First-principles data

r²SCAN predicts that La2Cd3Sn3O12 [P1] (remark: or more) has a hole effective mass in the heaviest direction of 50 m0. PBEsol, quasi-harmonic to first order predicts that NaCl-type DySb has a PBEsol mean coefficient of linear thermal expansion (CLTE) between 300 and 1000 K of 10.3 ppm/K, a mean linear thermal expansivity at room temperature calculated with the PBEsol functional of 10.1 ppm/K, a thermodynamic Gruneisen parameter γ_th from PBEsol at room temperature of 1.40 and a PBEsol thermal pressure coefficient at room temperature of 2.00 MPa/K. r²SCAN predicts that CaZnGa [P6̄m2, no. 187] has a formation energy from the elements of -0.47 eV atom⁻¹. GGA-PBEsol gives K₃Tl₅Cu₁₂Te₁₆ [P4/mmm, no. 123] (wavelength: 555, thickness: 200) a smallest principal value of ħω_p of 0.53 eV, a principal plasma energy ratio ħω_p,mid/ħω_p,max of 1, a spectral width of the transparent region above the lowest plasmon frequency of 0.00 eV, a reflectance R at λ = 555 nm of 32 %, a localized surface plasmon resonance quality factor −ε_1/ε_2 at 555 nm of 0.00 and a L* value of 63.